Relaxed structures from a DFT study of Sn on Sb's site in Al2SbAs (P-4m2)

They can include metastable forms and reference structures, such as a clean host or a free molecule. Learned potentials proposed many of the starting structures, and made any amorphous part.

A periodic cell (Al24As12Sb11Sn, charge +3), relaxed in HSE06:
48
Lattice="-4.1789 -8.3578 -5.9181 4.1789 -8.3578 5.9181 -8.3578 4.1789 5.9181" pbc="T T T"
Al -4.19 -6.197 -4.013
As -2.053 -10.449 -2.853
As -6.334 -6.256 -2.843
As -2.046 -6.239 -2.847
Al -2.082 -12.576 -1.561
Al -6.29 -8.357 -1.511
Al -2.092 -8.345 -1.52
Al -6.415 -4.153 -1.527
Al -2.21 -4.143 -1.522
Sb -4.144 -12.534 0.019
Sb -4.181 -8.342 0.031
Sn -12.507 -4.155 0.035
Sb -0.036 -4.034 -0.026
Sb -8.621 -4.179 0.077
Sb -4.304 -4.187 0.071
Al -0.006 -10.518 1.62
Al -4.117 -10.437 1.569
Al -8.396 -6.302 1.622
Al -4.186 -6.285 1.64
Al 0.001 -6.227 1.618
Al -4.188 -2.101 1.634
Al -8.396 -2.042 1.601
Al -0.019 -2.14 1.889
As -6.243 -10.412 2.869
As -6.306 -2.085 2.947
As -2.064 -10.471 2.993
As -6.292 -6.273 2.963
As -2.054 -6.252 2.971
As -2.15 -2.089 3.064
Al -6.282 -12.553 4.026
Al 2.094 -8.371 4.029
Al -6.164 -8.376 4.276
Al -1.934 -8.356 4.28
Al -6.256 -4.179 4.297
Al -6.287 0 4.29
Al -2.068 -4.205 4.379
Sb -8.28 -8.515 5.869
Sb -4.05 -8.384 5.859
Sb 0.251 -8.37 5.95
Sb -8.327 -4.192 5.925
Sb -4.189 -4.185 5.902
Sb -4.235 0.03 5.906
Al -4.166 -6.301 7.416
Al -4.149 -2.072 7.423
Al 0.055 -6.253 7.495
As -6.236 -6.356 8.811
As -2.091 -6.336 8.774
As -6.215 -2.034 8.802

A periodic cell (Al24As12Sb11Sn, charge +1, net moment 2 μB), relaxed in HSE06:
48
Lattice="-4.1789 -8.3578 -5.9181 4.1789 -8.3578 5.9181 -8.3578 4.1789 5.9181" pbc="T T T"
As -2.066 -10.449 -2.91
As -6.297 -6.258 -2.911
As -2.062 -6.253 -2.91
Al -2.08 -12.556 -1.584
Al -6.279 -8.353 -1.566
Al -2.083 -8.35 -1.568
Al -6.325 -4.163 -1.571
Al -2.131 -4.16 -1.568
Sb -4.163 -12.536 0
Sb -4.177 -8.347 0.005
Sn -12.521 -4.173 0.01
Sb -8.458 -4.177 0.02
Sb -4.225 -4.179 0.022
Sb -0.01 -4.114 -0.007
Al -0.003 -10.476 1.593
Al -4.152 -10.441 1.57
Al -8.374 -6.277 1.598
Al -4.184 -6.271 1.603
Al -0.004 -6.245 1.594
Al -8.372 -2.07 1.589
Al -4.182 -2.09 1.601
Al 0.001 -14.616 1.73
Al -0.006 -2.093 1.73
As -6.255 -10.427 2.908
As -2.078 -10.455 2.962
As -6.277 -6.27 2.955
As -2.078 -6.262 2.958
As -6.281 -2.086 2.95
As -2.12 -2.09 3.005
Al -6.278 -12.544 4.174
Al 2.108 -8.364 4.182
Al -6.23 -8.366 4.298
Al -2.026 -8.357 4.3
Al -6.262 -4.178 4.307
Al -2.084 -4.191 4.342
Al -6.275 0.002 4.304
Sb -8.323 -8.422 5.902
Sb -4.128 -8.369 5.885
Sb 0.098 -8.365 5.914
Sb -8.341 -4.18 5.92
Sb -4.183 -4.181 5.91
Sb -4.201 0.016 5.91
Al -4.173 -6.286 7.463
Al 0.028 -6.266 7.49
Al -4.168 -2.079 7.467
As -6.255 -6.309 8.837
As -2.084 -6.303 8.819
As -6.25 -2.062 8.834

A periodic cell (Al24As12Sb11Sn, charge +2, net moment 1 μB), relaxed in DD-RSH-CAM:
48
Lattice="-4.1789 -8.3578 -5.9181 4.1789 -8.3578 5.9181 -8.3578 4.1789 5.9181" pbc="T T T"
Al -4.173 -6.307 -4.066
As -2.043 -10.439 -2.871
As -6.318 -6.274 -2.882
As -2.031 -6.258 -2.875
Al -2.1 -12.577 -1.578
Al -6.321 -4.165 -1.557
Al -2.155 -4.145 -1.557
Al -6.294 -8.354 -1.52
Al -2.081 -8.345 -1.528
Sb -4.166 -12.537 0.007
Sb -4.18 -8.344 0.023
Sb -8.444 -4.18 0.046
Sb -4.231 -4.184 0.046
Al -0.013 -10.52 1.609
Al -4.143 -10.444 1.569
Al -8.365 -6.278 1.617
Al -4.194 -6.275 1.623
Al -0.015 -6.208 1.613
Al -8.357 -2.065 1.597
Al -4.198 -2.089 1.613
Al -0.01 -2.053 1.857
As -6.241 -10.432 2.903
As -2.08 -10.47 2.969
As -6.282 -6.275 2.979
As -2.083 -6.252 2.963
As -6.287 -2.083 2.973
As -2.149 -2.076 3.038
Al 2.032 -8.374 4.146
Al -6.207 -12.549 4.153
Al -6.204 -8.383 4.295
Al -2.027 -8.359 4.288
Al -6.252 -4.179 4.316
Al -6.253 0.015 4.304
Al -2.087 -4.195 4.358
Sb -8.32 -8.536 5.883
Sb -4.116 -8.371 5.892
Sb 0.082 -8.371 5.921
Sb -8.329 -4.183 5.932
Sb -4.183 -4.182 5.921
Sb -4.213 0.014 5.943
Sb -8.366 0.174 5.896
Al -4.164 -6.285 7.464
Al 0.034 -6.27 7.484
Al -4.162 -2.089 7.479
As -6.26 -6.326 8.82
As -2.072 -6.305 8.812
As -6.256 -2.058 8.822
Sn -4.172 -4.173 11.735

A periodic cell (Al24As12Sb11Sn, charge +1), relaxed in DD-RSH-CAM:
48
Lattice="-4.1789 -8.3578 -5.9181 4.1789 -8.3578 5.9181 -8.3578 4.1789 5.9181" pbc="T T T"
Al -4.165 -6.393 -4.101
As -2.039 -10.433 -2.884
As -6.303 -6.288 -2.9
Al -2.113 -12.582 -1.596
Al -6.252 -4.174 -1.567
Al -2.112 -4.142 -1.58
Al -6.294 -8.355 -1.522
Al -2.07 -8.346 -1.534
Sb -8.382 -8.351 0.045
Sb -4.172 -8.347 0.02
Sb -8.336 -4.179 0.016
Sb -4.173 -4.179 0.032
Al -4.159 -10.451 1.574
Al -0.015 -10.532 1.6
Al -8.348 -6.256 1.606
Al -4.193 -6.268 1.614
Al -0.022 -6.191 1.604
Al -8.337 -2.084 1.585
Al -4.197 -2.075 1.599
Al -0.002 -1.971 1.825
As -6.24 -10.447 2.92
As -2.087 -10.471 2.956
As -6.278 -6.274 2.985
As -2.097 -6.257 2.961
As -10.381 -2.091 3.026
As -6.275 -2.078 2.983
As -2.14 -2.069 3.025
Al 2.002 -8.378 4.247
Al -6.177 -12.541 4.258
Al -6.241 -8.39 4.302
Al -2.092 -8.365 4.305
Al -6.255 -4.176 4.324
Al -2.094 -4.191 4.348
Al -6.236 0.034 4.306
Sb -8.353 -8.567 5.89
Sb -4.174 -8.363 5.909
Sb -0.019 -8.372 5.901
Sb -8.333 -4.181 5.942
Sb -4.182 -4.18 5.93
Sb 0.004 -4.185 5.92
Sb -8.347 0.206 5.901
Al -4.167 -6.277 7.496
Al 0.02 -6.288 7.479
Al -4.175 -2.098 7.514
As -6.28 -6.304 8.827
As -2.057 -6.275 8.834
As -6.291 -2.082 8.835
Sn -4.178 -4.178 11.632

A periodic cell (Al24As12Sb11Sn, charge -1), relaxed in DD-RSH-CAM:
48
Lattice="-4.1789 -8.3578 -5.9181 4.1789 -8.3578 5.9181 -8.3578 4.1789 5.9181" pbc="T T T"
As -2.086 -10.462 -2.955
As -6.264 -6.253 -2.957
Al -2.075 -12.544 -1.597
Al -6.266 -8.354 -1.61
Al -2.078 -8.355 -1.619
Al -6.264 -4.177 -1.585
Al -2.063 -4.171 -1.594
Sb -0.002 -12.539 0.013
Sb -8.348 -8.36 0
Sb -4.167 -8.355 -0.019
Sb -0.002 -8.358 -0.003
Sn -12.529 -4.175 0.007
Sb -8.353 -4.172 -0.008
Sb -4.16 -4.175 -0.004
Sb 0.01 -4.171 0.013
Al 0.004 -14.66 1.567
Al -4.18 -10.441 1.576
Al 0.001 -10.45 1.578
Al -8.363 -6.26 1.584
Al -4.178 -6.268 1.578
Al -0.002 -6.263 1.575
Al -8.364 -2.092 1.59
Al -4.171 -2.082 1.584
Al 0.001 -2.049 1.568
As -6.253 -10.449 2.954
As -2.09 -10.447 2.956
As 2.075 -10.445 2.956
As -6.264 -6.27 2.956
As -2.092 -6.272 2.96
As 2.074 -6.273 2.953
As -10.443 -2.071 2.963
As -6.263 -2.088 2.957
As -2.087 -2.104 2.965
Al -6.305 -12.541 4.345
Al -6.282 -8.363 4.324
Al -2.099 -8.361 4.331
Al 2.142 -8.357 4.343
Al -6.265 -4.178 4.325
Al -2.097 -4.181 4.333
Al -6.268 0.006 4.325
Sb -4.19 -8.354 5.921
Sb 0.007 -8.362 5.895
Sb -4.182 -4.183 5.935
Sb 0.006 -4.185 5.916
Al -4.182 -6.274 7.527
Al 0.008 -6.285 7.498
Al -4.181 -2.085 7.521
As -2.069 -6.271 8.87

A periodic cell (Al24As12Sb11Sn, net moment 1 μB), relaxed in DD-RSH-CAM:
48
Lattice="-4.1789 -8.3578 -5.9181 4.1789 -8.3578 5.9181 -8.3578 4.1789 5.9181" pbc="T T T"
As -2.065 -10.444 -2.927
As -6.278 -6.271 -2.938
Al -2.096 -12.562 -1.604
Al -6.279 -8.352 -1.572
Al -2.074 -8.348 -1.583
Al -6.256 -4.174 -1.586
Al -2.089 -4.156 -1.595
Sb -8.364 -8.351 0.017
Sb -4.17 -8.348 -0.004
Sb -8.343 -4.174 -0.006
Sb -4.168 -4.175 0.008
Al -0.005 -10.487 1.578
Al -4.169 -10.443 1.571
Al -8.356 -6.252 1.589
Al -4.186 -6.265 1.593
Al -0.011 -6.226 1.583
Al -8.348 -2.087 1.579
Al -4.182 -2.075 1.585
Al 0.011 -14.698 1.678
Al 0 -2.014 1.686
As -2.086 -10.457 2.947
As -6.247 -10.445 2.93
As -6.273 -6.268 2.965
As -2.094 -6.263 2.953
As -10.413 -2.082 2.984
As -6.267 -2.081 2.961
As -2.112 -2.083 2.99
Al -6.241 -12.538 4.292
Al -6.262 -8.374 4.307
Al -2.096 -8.362 4.308
Al 2.075 -8.369 4.288
Al -6.26 -4.173 4.317
Al -2.093 -4.185 4.331
Al -6.251 0.021 4.309
Sb -8.357 -8.444 5.905
Sb -4.18 -8.358 5.907
Sb -0.008 -8.366 5.889
Sb -8.346 -4.175 5.924
Sb -4.179 -4.18 5.923
Sb 0.004 -4.182 5.913
Sb -8.348 0.09 5.912
Al -4.172 -6.274 7.503
Al 0.016 -6.287 7.481
Al -4.179 -2.091 7.511
As -6.28 -6.285 8.843
As -2.061 -6.272 8.845
As -6.287 -2.087 8.849
Sn -4.172 -4.179 11.738

A periodic cell (Al24As12Sb11Sn, charge +3), relaxed in DD-RSH-CAM:
48
Lattice="-4.1789 -8.3578 -5.9181 4.1789 -8.3578 5.9181 -8.3578 4.1789 5.9181" pbc="T T T"
Al -4.19 -6.198 -4.014
As -2.053 -10.449 -2.853
As -6.335 -6.256 -2.843
As -2.046 -6.238 -2.847
Al -2.079 -12.576 -1.562
Al -6.29 -8.357 -1.513
Al -2.091 -8.345 -1.523
Al -6.417 -4.153 -1.526
Al -2.21 -4.144 -1.521
Sb -4.142 -12.534 0.019
Sb -4.18 -8.341 0.03
Sn -12.508 -4.155 0.035
Sb -0.036 -4.035 -0.025
Sb -8.623 -4.18 0.078
Sb -4.304 -4.188 0.072
Al -0.006 -10.519 1.62
Al -4.116 -10.436 1.571
Al -8.396 -6.301 1.623
Al -4.185 -6.286 1.642
Al 0.002 -6.226 1.618
Al -4.189 -2.1 1.634
Al -8.397 -2.042 1.601
Al -0.02 -2.138 1.888
As -6.241 -10.411 2.87
As -6.307 -2.085 2.947
As -2.063 -10.472 2.994
As -6.292 -6.273 2.963
As -2.053 -6.251 2.972
As -2.151 -2.09 3.064
Al -6.286 -12.554 4.027
Al 2.096 -8.371 4.028
Al -6.164 -8.376 4.275
Al -1.932 -8.356 4.28
Al -6.257 -4.179 4.295
Al -6.29 -0.001 4.288
Al -2.068 -4.205 4.379
Sb -8.278 -8.514 5.87
Sb -4.049 -8.384 5.859
Sb 0.252 -8.371 5.948
Sb -8.327 -4.192 5.924
Sb -4.19 -4.185 5.903
Sb -4.237 0.031 5.905
Al -4.167 -6.302 7.418
Al -4.147 -2.071 7.425
Al 0.055 -6.255 7.495
As -6.236 -6.358 8.812
As -2.09 -6.337 8.773
As -6.214 -2.033 8.802

A periodic cell (Al24As12Sb11Sn, charge +1, net moment 2 μB), relaxed in DD-RSH-CAM:
48
Lattice="-4.1789 -8.3578 -5.9181 4.1789 -8.3578 5.9181 -8.3578 4.1789 5.9181" pbc="T T T"
As -2.066 -10.45 -2.91
As -6.298 -6.257 -2.911
As -2.062 -6.252 -2.91
Al -2.079 -12.557 -1.584
Al -6.28 -8.353 -1.568
Al -2.083 -8.35 -1.57
Al -6.326 -4.163 -1.571
Al -2.131 -4.16 -1.569
Sb -4.162 -12.536 0
Sb -4.177 -8.346 0.003
Sn -12.521 -4.173 0.01
Sb -8.459 -4.177 0.021
Sb -4.225 -4.179 0.023
Sb -0.01 -4.114 -0.007
Al -0.003 -10.476 1.594
Al -4.152 -10.44 1.57
Al -8.374 -6.277 1.599
Al -4.184 -6.272 1.604
Al -0.004 -6.245 1.595
Al -8.372 -2.07 1.59
Al -4.183 -2.09 1.602
Al 0.001 -14.615 1.731
Al -0.007 -2.094 1.73
As -6.254 -10.427 2.908
As -2.078 -10.455 2.963
As -6.277 -6.269 2.955
As -2.078 -6.261 2.958
As -6.282 -2.087 2.95
As -2.121 -2.091 3.006
Al -6.279 -12.545 4.174
Al 2.109 -8.364 4.181
Al -6.229 -8.366 4.296
Al -2.026 -8.357 4.299
Al -6.261 -4.178 4.306
Al -2.085 -4.191 4.342
Al -6.276 0.001 4.303
Sb -8.322 -8.421 5.902
Sb -4.128 -8.369 5.885
Sb 0.099 -8.365 5.913
Sb -8.341 -4.18 5.919
Sb -4.184 -4.182 5.911
Sb -4.202 0.016 5.909
Al -4.173 -6.286 7.465
Al 0.028 -6.267 7.491
Al -4.168 -2.078 7.468
As -6.255 -6.309 8.837
As -2.083 -6.303 8.819
As -6.249 -2.061 8.834

A periodic cell (Al24As12Sb11Sn, atomic moments summing to 0.5 μB), relaxed in r2SCAN+rVV10:
48
Lattice="-4.1789 -8.3578 -5.9181 4.1789 -8.3578 5.9181 -8.3578 4.1789 5.9181" pbc="T T T"
As -2.072 -10.451 -2.93
As -6.283 -6.275 -2.936
Al -2.1 -12.561 -1.602
Al -6.277 -8.357 -1.572
Al -2.079 -8.355 -1.586
Al -6.26 -4.179 -1.586
Al -2.092 -4.165 -1.596
Sb -0.005 -12.617 -0.007
Sb -8.366 -8.357 0.015
Sb -4.169 -8.353 0.001
Sb -8.347 -4.176 -0.002
Sb -4.17 -4.181 0.011
Sb 0.003 -4.102 0.002
Al -0.008 -10.487 1.594
Al -4.174 -10.446 1.583
Al -8.358 -6.258 1.594
Al -4.188 -6.269 1.6
Al -0.012 -6.238 1.597
Al -8.353 -2.09 1.588
Al -4.184 -2.082 1.592
Al 0.005 -14.702 1.677
Al -0.008 -2.017 1.682
As -6.252 -10.449 2.941
As 2.071 -6.271 2.939
As -2.09 -10.459 2.956
As -6.275 -6.269 2.968
As -2.097 -6.267 2.96
As -10.42 -2.087 2.985
As -6.269 -2.085 2.966
As -2.113 -2.09 2.991
Al -6.259 -12.539 4.307
Al -6.269 -8.373 4.309
Al -2.099 -8.364 4.315
Al 2.083 -8.374 4.299
Al -6.26 -4.175 4.321
Al -2.102 -4.186 4.335
Al -6.26 0.017 4.312
Sb -4.189 -8.36 5.911
Sb -0.006 -8.368 5.897
Sb -8.349 -4.183 5.926
Sb -4.184 -4.182 5.937
Sb -0.002 -4.181 5.917
Al -4.175 -6.279 7.514
Al 0.008 -6.287 7.492
Al -4.18 -2.089 7.521
As -6.282 -6.288 8.851
As -2.068 -6.273 8.857
Sn -4.18 -4.182 11.761
